{"compound": "cubic In2O3", "system": "point defect Na_In, In site with C2 symmetry, neutral charge state, defect concentration 1 × 10²⁰ cm⁻³", "method": "PBEsol (partly with r²SCAN force constants) + T-matrix and Boltzmann transport", "remark": "the same calculation in r2SCAN missed its lab check", "relative decrease in lattice thermal conductivity κL at room temperature [%]": 20, "defect contribution to the thermal resistivity at room temperature [m K/kW]": 20}
{"compound": "an O vacancy in amorphous In-Ga-Zn oxide (In:Ga:Zn = 3:1:1)", "system": "168-atom sample no. 2, Fermi level at the conduction band minimum, against ½O2", "method": "HISS", "remark": "a learned potential made the glass; not checked against measurements", "formation energy at the most stable site in charge state +2 [eV]": 1.88, "formation energy at the most stable site in charge state 0 [eV]": 3.00}
{"compound": "amorphous indium gallium zinc oxide with an atomic ratio of In:Ga:Zn = 1:3:2", "system": "Ga atom (with a share of the trapped electrons; neighbours O at 1.87, 1.88 and 1.90 Å; nearest metal Ga at 2.57 Å; 1.66 Å from the defect) at an O vacancy (charge 0; the missing O was bonded to 3 Ga; nearest metals Ga at 1.4 Å, Ga at 1.7 Å, Ga at 1.9 Å, Zn at 3.5 Å and Zn at 3.5 Å)", "method": "r²SCAN ΔSCF", "remark": "not checked against measurements; a learned potential made the glass", "core-electron binding energy shift ΔCEBE of Ga 2p from the Ga mean in the defect-free film [eV]": -0.65}
{"compound": "wurtzite AlN with oxygen substituted on 12.5% of anion sites and a compensating cation-vacancy concentration of 4.17% of cation sites", "system": "Al46N42O6 periodic cell, no epitaxial constraint, relaxed lattice, free of domain walls", "method": "r²SCAN+rVV10", "remark": "not checked against measurements", "elastic tensor component C11 [GPa]": 369, "elastic tensor component C12 [GPa]": 129, "elastic tensor component C13 [GPa]": 102, "elastic tensor component C33 [GPa]": 350, "elastic tensor component C44 [GPa]": 113}
{"compound": "uncovered monoclinic HfO2 (-111)", "system": "reaction Hf* + SnCl4(g) → [1 Sn in Hf's place]* + HfCl4(g) at a top Hf atom (originally bonded to 6 O), in-plane supercell area: 1.31 nm2", "method": "RPBE//r²SCAN+rVV10", "remark": "not checked against measurements", "energy change of the conversion reaction [eV]": 1.67}
{"compound": "clean W(110)", "system": "bis(cyclopentadienyl)dimethylhafnium adsorbed on a full inhibitor layer of trimethoxy(propyl)silane (bound by Si(nPr)(OMe)3 → SiC5H13O2* + CH2O* + ½ H2; 2.0 per nm²), less one molecule per cell,, 1.48 nm² periodic slab model", "method": "transition-state theory on r²SCAN+rVV10", "remark": "not checked against measurements; the reference layer relaxed to a lower form; with estimated vibrations", "Arrhenius E_des for intact molecular desorption at 250 °C [eV]": 2.05, "log10 of the prefactor of molecular desorption in s⁻¹ at 250 °C": 20.9, "log10 of the rate constant for non-dissociative desorption in s⁻¹ at 150 °C": -3.6, "log10 of the rate constant for non-dissociative desorption in s⁻¹ at 250 °C": 1.1, "log10 of the rate constant for non-dissociative desorption in s⁻¹ at 350 °C": 4.3}
{"compound": "amorphous InGaZnO4 of low density (4.75 g/cm³)", "system": "O atom (neighbours In at 2.14 Å (which has 5 O), In at 2.16 Å (5 O), In at 2.18 Å (5 O), Zn at 2.29 Å (4 O)), defect-free, quenched sample 3, rearranged to a lower form, 1 eV broadening, energy scale calibrated to ZnO's measured peak", "method": "r²SCAN with a full core hole", "remark": "such values missed their lab check; a learned potential made the glass", "O K-edge absorption onset at a cross section of 0.25 Mb [eV]": 531.62, "center of gravity of the O K-edge absorption from 528 to 548 eV [eV]": 537.93, "position of the 1st of 3 absorption peaks at the O K edge [eV]": 533.0, "absorption peak position E_peak at the O K edge (peak 2 of 3) [eV]": 538.8, "O K-edge XANES peak position (peak 3 of 3) [eV]": 541.7}
{"compound": "gaseous Ru(acac)3⁻", "system": "anion of: tris(acetylacetonato)ruthenium", "method": "ωB97M-V//ωB97X-D3(BJ)", "ground state multiplicity M": 1}
{"compound": "amorphous In-Ga-Zn oxide (In:Ga:Zn = 10:1:1)", "system": "O atom (bonded to 3 In; 3.80 Å from the defect) at interstitial H (charge +1; as a hydroxyl; nearest metals In at 2.5 Å, In at 2.6 Å, In at 2.8 Å, In at 2.9 Å and In at 2.9 Å)", "method": "LAK on r²SCAN geometries", "remark": "such values missed their lab check; a learned potential made the glass; the structure isn't a minimum in HSE06; includes a lasting rearrangement of the glass", "electric quadrupole coupling constant C_Q of the O-17 nucleus [MHz]": -3.75}
{"compound": "elementary step SiCl2F2* → SiClF2* + Cl* on the Si-terminated (011) surface of MnP-type RhSi (axes b < a < c)", "method": "harmonic transition-state theory on optB88-vdW//rev-vdW-DF2", "remark": "the same calculation in rev-vdW-DF2 missed its lab check on barriers", "log₁₀ of the forward rate constant kf (s⁻¹) at 200 °C": 3.9, "log₁₀ of the forward rate constant kf (s⁻¹) at 300 °C": 5.4, "log₁₀ of the forward rate constant kf (s⁻¹) at 400 °C": 6.4, "log10 of the backward rate constant in site⁻¹ s⁻¹ at 300 °C and unit coverages": -5.4, "log10 of the probability of reaction per surface impingement from the gas at 300 °C": -6.8}
{"compound": "amorphous SiO2 with 4.1 OH per nm²", "system": "reaction O-H* + Ru(tmm)(CO)3 → O-Ru(CO)3(tmm·H)* (Ru(tmm)(CO)3 = tricarbonyl(trimethylenemethane)ruthenium) at a full inhibitor layer of (tert-butyl)(dimethylamino)dimethylsilane (bound by SiMe2(tBu)(NMe2) + H* → SiC6H15* + C2H7N; 2.1 per nm²), 1.45 nm² cell", "method": "ωB97M-V//r²SCAN+rVV10", "remark": "not checked against measurements; from a constrained structure, not a true saddle; one patch of a glass that a learned potential made; the slab has a lower form", "energy of the transition state with respect to the separated reactants [eV]": 1.12, "barrier height measured from the adsorbed state [eV]": 1.86, "change in transition-state energy on inhibition, inhibited minus uninhibited, most favourable site on each surface [eV]": 0.99}
{"compound": "diamond cubic Si", "system": "point defect Si_i, charge +1, spin 1/2, about C3v symmetry, nucleus: Si with 4 Si at 2.35 to 2.38 Å, 3.06 Å from the atom with the most spin, mean of 3 alike", "method": "HSE06", "remark": "this charge is never the stable one; the isotropic part lacks core polarization", "isotropic part of the ²⁹Si hyperfine tensor [MHz]": -17.8, "anisotropic ²⁹Si hyperfine constant b (A∥ = a + 2b) [MHz]": -1.58}
{"compound": "gaseous Mo(CH3CH(CH3)O)Cl3", "method": "r²SCAN-D4//ωB97X-D3(BJ)", "remark": "the singlet is spin-contaminated, so the true gap may be twice this", "ΔEST (singlet minus triplet) [kJ mol⁻¹]": 41.1}
{"compound": "NiSi2", "space_group": "Fm-3m", "system": "(110) surface", "method": "r²SCAN+rVV10//rev-vdW-DF2", "remark": "not checked against measurements", "γ_surf [J/m^2]": 1.50}
{"compound": "SiMe3(NMe2) adsorbed on fluorinated anatase TiO2(101), with 5.2 terminal F and 5.2 bridging F per nm²", "system": "coverage 0.86 per nm², intact", "method": "r²SCAN+rVV10", "remark": "not checked against measurements; the gap nearly closes, so it's sensitive to the cell and method", "binding energy to the surface (negative if bound) [eV]": -0.87}
{"compound": "hydroxylated monoclinic ZrO2(-111), with 4.5 bridging OH per nm²", "system": "tricarbonyl(2,3-dimethylbutadiene)ruthenium adsorbed, 1.33 nm² cell", "method": "transition-state theory on optB88-vdW//r²SCAN+rVV10", "remark": "not checked against measurements", "Arrhenius E_des for intact molecular desorption at 250 °C [eV]": 0.89, "log10 of the rate constant for non-dissociative desorption in s⁻¹ at 150 °C": 7.4, "log10 of the rate constant for non-dissociative desorption in s⁻¹ at 250 °C": 9.4, "log10 of the rate constant for non-dissociative desorption in s⁻¹ at 350 °C": 10.8, "log10 of the rate constant for non-dissociative desorption in s⁻¹ at 450 °C": 11.7}
{"compound": "an extra Ru atom in amorphous silicon oxycarbide with 9% C and no H", "system": "charge 0, mean over cells' lowest sites", "method": "PBEsol on r²SCAN geometries", "remark": "not checked against measurements; the glass is a bond-switching model", "E_sol (ref. bulk Ru) [eV]": 3.40, "dissolution energy with respect to a free Ru atom [eV]": -4.37}
{"compound": "zinc-blende AlP", "space_group": "F-43m", "system": "point defect H_P, chemical potentials referenced to the elemental phases", "method": "HSE06", "remark": "not checked against measurements", "defect formation enthalpy with the Fermi energy at midgap [eV]": 3.93, "q minimizing the formation energy E_f(q) at EF = Eg/2 above the VBM [e]": 2, "formation energy at the VBM for charge state +2 [eV]": 1.65, "formation energy at the VBM for charge state 0 [eV]": 4.04, "formation energy at the VBM for charge state -1 [eV]": 6.25}
{"compound": "gaseous MgCp(NHMe)", "system": "name: (cyclopentadienyl)(methylamido)magnesium", "method": "ωB97X-D3(BJ)", "center–ligand internuclear distance R(Mg–C) [angstrom]": 2.311, "R_Mg–N [angstrom]": 1.894, "θ(Cp-Mg-N) [°]": 179}
{"compound": "the reaction SiClCH3* → SiCH3* + Cl* on Ir(111)", "method": "harmonic transition-state theory on optB88-vdW//rev-vdW-DF2", "remark": "the same calculation in rev-vdW-DF2 missed its lab check on barriers", "log₁₀ of the forward rate constant kf (s⁻¹) at 200 °C": 11.3, "log₁₀ of the forward rate constant kf (s⁻¹) at 300 °C": 11.6, "log₁₀ of the forward rate constant kf (s⁻¹) at 400 °C": 11.8, "log10 of the backward rate constant in site⁻¹ s⁻¹ at 300 °C and unit coverages": 10.2}
{"compound": "2H-MoTe2", "space_group": "P63/mmc", "system": "point defect Ti_Mo", "method": "HSE06", "remark": "this method missed its lab check", "maximum stable charge state [e]": 0.00, "lowest stable charge state [e]": -2}
{"compound": "amorphous In-Ga mixed oxide with a molar In-to-Ga ratio of 1:1", "system": "In atom (bonded to 5 O at 2.06 to 2.27 Å), defect-free quenched configuration #4", "method": "r2SCAN", "remark": "such values missed their lab check, which had only other elements; a learned potential made the glass; the sign means little, as η is near 1", "¹¹⁵In quadrupolar coupling constant C_Q [MHz]": 135, "quadrupolar asymmetry": 0.95}
{"compound": "amorphous indium gallium zinc oxide with an atomic ratio of In:Ga:Zn = 2:1:1", "system": "O atom (bonded to 1 In, 1 Ga and 2 Zn; 3.88 Å from the defect) at an O vacancy (charge 0; the missing O was bonded to 4 In; nearest metals In at 1.9 Å, In at 2.2 Å, In at 2.6 Å, In at 2.7 Å and Zn at 3.2 Å)", "method": "r2SCAN", "remark": "not checked against measurements; a learned potential made the glass; with the core hole its sign may differ", "O 1s binding energy shift in the initial-state approximation, relative to the O mean in the pristine film [eV]": 0.37, "O 1s binding energy shift in the initial-state approximation, relative to the same atom without the defect [eV]": 0.07}
{"compound": "B-Ta2O5", "system": "point defect Pt_i", "method": "r2SCAN", "Bader charge on Pt for defect charge state q = +6 [e]": 1.89, "Bader charge on Pt for defect charge state q = +5 [e]": 1.78, "Bader charge on Pt for defect charge state q = +4 [e]": 1.60, "Bader charge on Pt for defect charge state q = +2 [e]": 0.93, "Bader charge on Pt for defect charge state q = 0 [e]": 0.17}